Relaxed structures from a DFT study of Cr on Si's site at the C core of the Lomer edge dislocation in SiC (F-43m)

They can include metastable forms and reference structures, such as a clean host or a free molecule. Learned potentials proposed many of the starting structures, and made any amorphous part.

The defect in the dipole's cell (C280CrSi279, net moment 2 μB), relaxed in r2SCAN:
560
Lattice="15.3561 -15.482 -1.5404 15.3562 15.482 1.5401 0 0 12.3218" pbc="T T T"
Si 15.313 -13.823 0
C 13.915 -12.656 0
C 16.968 -12.727 0
Si 15.747 -9.396 0
Si 18.827 -9.442 0
Si 12.738 -9.321 0
Si 9.729 -9.208 0
C 20.431 -8.352 0
C 14.276 -8.264 0
C 17.313 -8.303 0
C 8.188 -8.196 0
C 11.271 -8.208 0
Si 6.65 -5.162 0
Si 9.726 -5.161 0
Si 12.734 -5.069 0
Si 15.731 -4.986 0
Si 18.821 -4.946 0
Si 21.966 -4.879 0
Si 25.121 -4.88 0
C 8.188 -4.177 0
C 5.178 -4.06 0
C 11.196 -4.057 0
C 14.163 -3.904 0
C 17.215 -3.858 0
C 20.34 -3.788 0
C 26.748 -3.792 0
C 23.543 -3.693 0
Si 7.037 -1.04 0
Si 9.336 -1.038 0
Si 4.178 -0.68 0.001
Si 12.197 -0.676 0
Si 1.125 -0.585 0.001
Si 15.249 -0.581 0
Si 18.355 -0.513 0
Si 28.731 -0.518 0.001
Si 21.55 -0.363 0
Si 25.535 -0.367 0.001
C 15.066 -14.91 1.539
Si 14.072 -11.568 1.54
Si 17.123 -11.633 1.539
C 18.759 -10.561 1.541
C 15.664 -10.491 1.534
C 12.677 -10.377 1.54
Si 8.188 -7.184 1.54
Si 11.273 -7.187 1.54
Si 14.286 -7.194 1.538
Si 17.325 -7.19 1.539
Si 20.434 -7.202 1.54
Si 23.543 -7.207 1.54
C 6.641 -6.177 1.54
C 9.735 -6.176 1.54
C 12.777 -6.116 1.539
C 15.787 -6.08 1.54
C 18.867 -6.072 1.539
C 21.988 -6.035 1.54
Si 8.188 -3.174 1.54
Si 5.251 -3.018 1.54
Si 11.123 -3.015 1.54
Si 14.04 -2.819 1.54
Si 17.096 -2.756 1.54
Si 20.257 -2.663 1.539
Si 26.831 -2.668 1.54
Si 23.544 -2.537 1.54
C 6.771 -2.049 1.54
C 9.603 -2.047 1.54
C 3.93 -1.761 1.54
C 12.445 -1.757 1.54
C 15.464 -1.668 1.54
C 18.559 -1.609 1.54
C 28.528 -1.615 1.54
C 21.772 -1.479 1.54
C 25.314 -1.483 1.54
Si 6.234 1.435 1.54
Si 10.14 1.436 1.54
Si 3.047 1.595 1.54
Si 13.327 1.598 1.54
Si 16.417 1.663 1.54
Si 19.438 1.759 1.54
Si 27.647 1.754 1.54
Si 22.254 2.086 1.54
Si 24.831 2.084 1.54
C 8.187 2.409 1.54
C 4.779 2.655 1.54
C 11.595 2.656 1.54
C 14.762 2.758 1.54
C 17.815 2.83 1.54
C 20.7 3.049 1.54
C 26.386 3.046 1.54
C 23.544 3.322 1.54
Si 6.621 5.946 1.54
Si 9.752 5.945 1.54
Si 12.903 6.039 1.54
Si 15.984 6.085 1.54
Si 18.994 6.163 1.54
Si 22.003 6.274 1.54
C 8.187 7.111 1.54
C 11.299 7.129 1.54
C 14.417 7.177 1.54
C 17.455 7.217 1.54
C 20.461 7.274 1.54
Si 18.997 10.409 1.54
Si 12.91 10.533 1.54
Si 16 10.492 1.54
C 14.516 11.621 1.54
C 17.567 11.574 1.54
Si 15.311 -13.824 3.079
C 13.907 -12.665 3.074
C 16.971 -12.732 3.076
Si 15.745 -9.394 3.072
Si 18.826 -9.441 3.081
Si 12.737 -9.322 3.081
Si 9.729 -9.208 3.081
C 20.431 -8.352 3.081
C 14.275 -8.263 3.076
C 17.313 -8.302 3.079
C 8.188 -8.195 3.081
C 11.271 -8.208 3.081
Si 6.65 -5.162 3.081
Si 9.727 -5.162 3.081
Si 12.734 -5.069 3.078
Si 15.732 -4.984 3.078
Si 18.824 -4.941 3.077
Si 21.967 -4.878 3.08
Si 25.121 -4.88 3.08
C 8.188 -4.177 3.081
C 5.179 -4.06 3.081
C 11.196 -4.057 3.08
C 14.164 -3.903 3.079
C 17.216 -3.856 3.079
C 20.342 -3.786 3.078
C 26.748 -3.792 3.08
C 23.544 -3.692 3.08
Si 7.037 -1.04 3.08
Si 9.337 -1.039 3.081
Si 4.178 -0.68 3.08
Si 12.197 -0.676 3.081
Si 1.125 -0.586 3.08
Si 15.25 -0.582 3.081
Si 18.355 -0.514 3.08
Si 28.731 -0.518 3.08
Si 21.55 -0.364 3.08
Si 25.535 -0.367 3.08
C 5.897 0.376 3.08
C 10.478 0.377 3.081
C 2.799 0.511 3.079
C 13.576 0.516 3.081
C 16.664 0.577 3.081
C 19.761 0.674 3.081
C 27.322 0.667 3.079
C 22.724 1.069 3.08
C 24.36 1.066 3.08
Si 8.187 3.577 3.081
Si 4.906 3.761 3.081
Si 11.467 3.761 3.081
Si 14.608 3.85 3.081
Si 17.657 3.918 3.081
Si 20.609 4.1 3.081
Si 26.478 4.098 3.081
Si 23.544 4.287 3.081
C 6.596 4.783 3.081
C 9.778 4.783 3.081
C 12.971 4.921 3.081
C 16.067 4.993 3.081
C 19.054 5.108 3.081
C 22.013 5.269 3.081
C 25.074 5.268 3.081
Si 11.296 8.278 3.081
Si 14.406 8.289 3.081
Si 17.444 8.286 3.08
Si 20.459 8.295 3.081
C 9.742 9.446 3.081
C 12.864 9.406 3.081
C 15.943 9.399 3.081
C 18.954 9.363 3.081
Si 14.635 12.722 3.08
Si 17.691 12.658 3.08
C 16.267 13.809 3.08
C 15.066 -14.908 4.621
Si 14.06 -11.579 4.615
Si 17.127 -11.639 4.62
C 18.76 -10.56 4.621
C 15.648 -10.53 4.568
C 12.672 -10.38 4.618
Si 8.188 -7.184 4.621
Si 11.275 -7.188 4.621
Si 14.292 -7.191 4.611
Si 17.332 -7.179 4.613
Si 20.438 -7.201 4.62
Si 23.545 -7.207 4.621
C 6.641 -6.177 4.621
C 9.736 -6.177 4.621
C 12.778 -6.115 4.618
C 15.79 -6.076 4.618
C 18.875 -6.063 4.614
C 21.991 -6.034 4.62
Si 8.188 -3.174 4.621
Si 5.251 -3.018 4.621
Si 11.124 -3.016 4.621
Si 14.041 -2.82 4.621
Si 17.097 -2.757 4.62
Si 20.257 -2.664 4.62
Si 26.831 -2.668 4.621
Si 23.544 -2.537 4.621
C 6.771 -2.049 4.621
C 9.604 -2.048 4.621
C 3.93 -1.76 4.621
C 12.445 -1.758 4.621
C 15.464 -1.669 4.621
C 18.559 -1.61 4.621
C 28.528 -1.614 4.62
C 21.772 -1.479 4.621
C 25.315 -1.482 4.62
Si 6.235 1.435 4.621
Si 10.14 1.435 4.621
Si 3.05 1.593 4.619
Si 13.327 1.598 4.621
Si 16.417 1.662 4.621
Si 19.438 1.759 4.621
Si 27.643 1.751 4.618
Si 22.253 2.085 4.621
Si 24.83 2.083 4.62
C 8.187 2.409 4.621
C 4.78 2.655 4.621
C 11.595 2.655 4.621
C 14.762 2.757 4.621
C 17.815 2.83 4.621
C 20.7 3.049 4.621
C 26.383 3.044 4.62
C 23.542 3.321 4.621
Si 6.622 5.946 4.621
Si 9.753 5.945 4.621
Si 12.903 6.039 4.621
Si 15.984 6.085 4.621
Si 18.994 6.163 4.621
Si 22.002 6.275 4.621
C 8.187 7.111 4.621
C 11.299 7.129 4.621
C 14.417 7.177 4.621
C 17.455 7.217 4.621
C 20.461 7.274 4.621
Si 18.997 10.409 4.621
Si 12.911 10.533 4.621
Si 16 10.492 4.621
C 14.516 11.621 4.621
C 17.567 11.574 4.621
Si 15.311 -13.823 6.161
C 13.909 -12.66 6.161
C 16.968 -12.729 6.161
Cr 15.772 -9.406 6.161
Si 18.838 -9.44 6.161
Si 12.736 -9.333 6.161
Si 9.728 -9.21 6.161
C 20.445 -8.351 6.161
C 17.374 -8.253 6.161
C 8.188 -8.196 6.161
C 11.271 -8.21 6.161
C 14.25 -8.24 6.161
Si 6.65 -5.162 6.161
Si 9.727 -5.162 6.161
Si 12.736 -5.071 6.161
Si 15.732 -4.987 6.161
Si 18.824 -4.944 6.161
Si 21.968 -4.878 6.161
Si 25.122 -4.88 6.161
C 8.188 -4.177 6.161
C 5.179 -4.06 6.161
C 11.198 -4.059 6.161
C 14.165 -3.905 6.161
C 17.216 -3.858 6.161
C 20.342 -3.787 6.161
C 26.748 -3.792 6.161
C 23.544 -3.692 6.161
Si 7.038 -1.04 6.161
Si 9.337 -1.039 6.161
Si 4.178 -0.679 6.161
Si 12.198 -0.677 6.161
Si 1.125 -0.585 6.161
Si 15.25 -0.582 6.161
Si 18.355 -0.515 6.161
Si 28.731 -0.518 6.161
Si 21.55 -0.364 6.161
Si 25.535 -0.367 6.161
C 5.897 0.376 6.161
C 10.478 0.377 6.161
C 2.799 0.512 6.161
C 13.576 0.515 6.161
C 16.664 0.577 6.161
C 19.761 0.673 6.161
C 27.323 0.668 6.16
C 22.723 1.069 6.161
C 24.36 1.066 6.161
Si 8.188 3.577 6.161
Si 4.908 3.761 6.161
Si 11.468 3.761 6.161
Si 14.608 3.85 6.161
Si 17.657 3.918 6.161
Si 20.608 4.1 6.161
Si 26.473 4.096 6.16
Si 23.542 4.286 6.161
C 6.597 4.783 6.161
C 9.779 4.783 6.161
C 12.971 4.921 6.161
C 16.067 4.993 6.161
C 19.053 5.108 6.161
C 22.012 5.269 6.161
C 25.072 5.268 6.161
Si 11.297 8.278 6.161
Si 14.406 8.289 6.161
Si 17.444 8.286 6.161
Si 20.459 8.295 6.161
C 9.744 9.447 6.161
C 12.864 9.407 6.161
C 15.944 9.399 6.161
C 18.954 9.363 6.161
Si 14.635 12.722 6.161
Si 17.691 12.659 6.161
C 16.267 13.81 6.161
C 15.066 -14.908 7.701
Si 14.06 -11.579 7.707
Si 17.127 -11.639 7.702
C 18.76 -10.56 7.701
C 12.672 -10.38 7.704
Si 8.188 -7.184 7.701
Si 11.275 -7.188 7.701
Si 14.292 -7.191 7.711
Si 17.332 -7.179 7.709
Si 20.438 -7.201 7.702
Si 23.545 -7.207 7.701
C 6.641 -6.177 7.701
C 9.736 -6.177 7.701
C 12.778 -6.115 7.704
C 15.79 -6.076 7.705
C 18.875 -6.063 7.708
C 21.991 -6.034 7.701
Si 8.188 -3.174 7.701
Si 5.251 -3.018 7.701
Si 11.124 -3.016 7.701
Si 14.041 -2.82 7.701
Si 17.097 -2.757 7.702
Si 20.257 -2.664 7.702
Si 26.831 -2.667 7.701
Si 23.544 -2.537 7.701
C 6.771 -2.049 7.701
C 9.604 -2.048 7.701
C 3.93 -1.76 7.701
C 12.445 -1.758 7.701
C 15.464 -1.669 7.701
C 18.559 -1.61 7.701
C 28.528 -1.613 7.701
C 21.772 -1.479 7.701
C 25.315 -1.482 7.701
Si 6.235 1.435 7.701
Si 10.141 1.435 7.701
Si 3.048 1.594 7.701
Si 13.327 1.598 7.701
Si 16.417 1.662 7.701
Si 19.438 1.759 7.701
Si 27.644 1.753 7.701
Si 22.253 2.085 7.701
Si 24.83 2.083 7.701
C 8.188 2.409 7.701
C 4.779 2.655 7.701
C 11.595 2.655 7.701
C 14.762 2.757 7.701
C 17.815 2.83 7.701
C 20.7 3.049 7.701
C 26.384 3.045 7.701
C 23.542 3.321 7.701
Si 6.628 5.946 7.701
Si 9.755 5.945 7.701
Si 12.904 6.039 7.701
Si 15.984 6.085 7.701
Si 18.994 6.163 7.701
Si 22.002 6.274 7.701
C 8.191 7.111 7.701
C 11.3 7.129 7.701
C 14.418 7.177 7.701
C 17.455 7.217 7.701
C 20.461 7.274 7.701
Si 18.997 10.409 7.701
Si 12.911 10.533 7.701
Si 16 10.492 7.701
C 14.517 11.621 7.701
C 17.567 11.575 7.701
C 15.648 -10.53 7.754
Si 15.311 -13.824 9.243
C 13.907 -12.665 9.248
C 16.971 -12.732 9.246
Si 18.826 -9.441 9.241
Si 12.737 -9.322 9.241
Si 9.729 -9.208 9.241
C 20.431 -8.352 9.241
C 14.274 -8.263 9.246
C 17.313 -8.302 9.243
C 8.188 -8.196 9.242
C 11.271 -8.208 9.241
Si 6.65 -5.162 9.242
Si 9.727 -5.162 9.241
Si 12.734 -5.069 9.244
Si 15.732 -4.984 9.244
Si 18.824 -4.941 9.245
Si 21.967 -4.878 9.242
Si 25.121 -4.88 9.241
C 8.188 -4.177 9.241
C 5.179 -4.06 9.242
C 11.196 -4.057 9.242
C 14.164 -3.903 9.243
C 17.216 -3.856 9.243
C 20.342 -3.786 9.243
C 26.748 -3.792 9.241
C 23.544 -3.692 9.242
Si 7.037 -1.04 9.242
Si 9.337 -1.039 9.241
Si 4.178 -0.679 9.242
Si 12.197 -0.676 9.241
Si 1.125 -0.585 9.242
Si 15.25 -0.582 9.241
Si 18.355 -0.514 9.242
Si 28.731 -0.518 9.242
Si 21.55 -0.364 9.242
Si 25.535 -0.367 9.242
C 5.897 0.376 9.242
C 10.478 0.377 9.242
C 2.799 0.512 9.242
C 13.576 0.516 9.241
C 16.664 0.577 9.241
C 19.761 0.674 9.242
C 27.323 0.668 9.242
C 22.723 1.069 9.242
C 24.36 1.066 9.242
Si 8.188 3.577 9.242
Si 4.908 3.761 9.242
Si 11.468 3.761 9.242
Si 14.608 3.85 9.242
Si 17.657 3.918 9.241
Si 20.608 4.1 9.241
Si 26.473 4.096 9.243
Si 23.542 4.286 9.241
C 6.597 4.783 9.242
C 9.779 4.783 9.242
C 12.971 4.921 9.242
C 16.067 4.993 9.242
C 19.053 5.108 9.241
C 22.012 5.269 9.241
C 25.072 5.268 9.242
Si 11.297 8.278 9.241
Si 14.406 8.289 9.242
Si 17.444 8.286 9.241
Si 20.459 8.295 9.241
C 9.744 9.447 9.242
C 12.865 9.407 9.242
C 15.944 9.399 9.242
C 18.954 9.363 9.241
Si 14.635 12.722 9.242
Si 17.691 12.659 9.241
C 16.267 13.81 9.242
Si 15.745 -9.394 9.25
C 15.066 -14.91 10.783
Si 14.072 -11.568 10.782
Si 17.123 -11.633 10.783
C 18.759 -10.561 10.781
C 15.664 -10.491 10.788
C 12.677 -10.377 10.782
Si 8.188 -7.184 10.782
Si 11.273 -7.187 10.782
Si 14.286 -7.194 10.784
Si 17.325 -7.19 10.783
Si 20.434 -7.202 10.782
Si 23.543 -7.207 10.782
C 6.641 -6.177 10.782
C 9.735 -6.176 10.782
C 12.777 -6.116 10.783
C 15.787 -6.08 10.782
C 18.867 -6.072 10.782
C 21.988 -6.035 10.782
Si 8.188 -3.174 10.782
Si 5.251 -3.018 10.782
Si 11.123 -3.015 10.782
Si 14.04 -2.819 10.782
Si 17.096 -2.755 10.782
Si 20.257 -2.663 10.783
Si 26.831 -2.668 10.782
Si 23.544 -2.537 10.782
C 6.771 -2.049 10.782
C 9.603 -2.047 10.782
C 3.93 -1.76 10.782
C 12.444 -1.757 10.782
C 15.464 -1.668 10.782
C 18.559 -1.609 10.782
C 28.528 -1.614 10.782
C 21.772 -1.478 10.782
C 25.315 -1.482 10.782
Si 6.235 1.435 10.782
Si 10.14 1.436 10.782
Si 3.05 1.593 10.783
Si 13.327 1.598 10.782
Si 16.417 1.663 10.782
Si 19.438 1.759 10.782
Si 27.643 1.751 10.784
Si 22.253 2.086 10.782
Si 24.83 2.083 10.782
C 8.188 2.409 10.782
C 4.78 2.655 10.782
C 11.595 2.656 10.782
C 14.762 2.758 10.782
C 17.815 2.83 10.782
C 20.7 3.049 10.782
C 26.383 3.044 10.783
C 23.542 3.321 10.782
Si 6.622 5.946 10.782
Si 9.753 5.945 10.782
Si 12.903 6.039 10.782
Si 15.984 6.085 10.782
Si 18.994 6.163 10.782
Si 22.002 6.274 10.782
C 8.187 7.111 10.782
C 11.299 7.129 10.782
C 14.417 7.177 10.782
C 17.455 7.217 10.782
C 20.461 7.274 10.782
Si 18.997 10.409 10.782
Si 12.911 10.533 10.782
Si 16 10.492 10.782
C 14.516 11.621 10.782
C 17.567 11.575 10.782
C 5.897 0.376 12.322
C 10.477 0.378 12.322
C 2.799 0.511 12.323
C 13.576 0.516 12.322
C 16.664 0.577 12.322
C 19.761 0.674 12.322
C 27.322 0.667 12.323
C 22.724 1.069 12.322
C 24.36 1.066 12.322
Si 8.187 3.577 12.322
Si 4.907 3.761 12.322
Si 11.467 3.761 12.322
Si 14.608 3.85 12.322
Si 17.657 3.918 12.322
Si 20.609 4.1 12.322
Si 26.478 4.098 12.322
Si 23.544 4.287 12.322
C 6.596 4.783 12.322
C 9.778 4.783 12.322
C 12.971 4.921 12.322
C 16.067 4.993 12.322
C 19.054 5.108 12.322
C 22.013 5.269 12.322
C 25.074 5.268 12.322
Si 11.296 8.278 12.322
Si 14.406 8.289 12.322
Si 17.444 8.286 12.322
Si 20.459 8.295 12.322
C 9.742 9.446 12.322
C 12.864 9.406 12.322
C 15.943 9.399 12.322
C 18.954 9.363 12.322
Si 14.635 12.722 12.322
Si 17.691 12.659 12.322
C 16.267 13.81 12.322
